Computed values

HSE06 run on cubic scandium(III) oxide, defect pair of Mg at the Sc position and H in an interstitial position, most stable geometry for each charge state (remark: the pair may not be bound; not checked against measurements) finished: change in formation energy at a hydrostatic volume change of -1.5% (charge -2, Fermi level at the valence band top) = 56 meV, change in formation energy at a hydrostatic volume change of +1.5% (charge -2, Fermi level at the valence band top) = -61 meV, change in formation energy at -2% biaxial strain in the (001) plane in the most favourable orientation (charge -2, Fermi level at the valence band top) = -53 meV, change in formation energy at +2% biaxial strain in the (001) plane in the most favourable orientation (charge -2, Fermi level at the valence band top) = -282 meV, change in formation energy at -1% strain under uniaxial stress along [110] in the most favourable orientation (charge -2, Fermi level at the valence band top) = -34 meV, change in formation energy at +1% strain under uniaxial stress along [110] in the most favourable orientation (charge -2, Fermi level at the valence band top) = -67 meV